First-principles data

Compound; Space group; System; Theory; Remark; Activation energy for migration along [001] neglecting zero-point energy [eV]; Diffusion barrier along [001] with r2SCAN zero-point correction [eV]
Os (osmium); #194; carbon hopping between interstitial positions; RPBE on rescaled r²SCAN geometries; the same calculation in r2SCAN missed its lab check on diffusivities; 1.35; 1.35